Ni2ScSbO6 (R3, rhombohedral) / spin-polarised G0W0@r2SCAN / G0W0 quasiparticle energy of the lowest unoccupied d level measured from EC (r2SCAN start): 0.56 eV
FeOF (Pmn21, orthorhombic), start: r²SCAN / spin-polarised G0W0@r2SCAN / G0W0 quasiparticle energy of the lowest unoccupied d level measured from EC (r2SCAN start): 0.00 eV
RbK2FeF6 (Fm-3m), start: r²SCAN / spin-polarised G0W0@r2SCAN / G0W0 quasiparticle energy of the lowest unoccupied d level measured from EC (r2SCAN start): 0.00 eV
Cr3VO6 (R3), start: r²SCAN / spin-polarised G0W0@r2SCAN / G0W0 quasiparticle energy of the lowest unoccupied d level measured from EC (r2SCAN start): 0.00 eV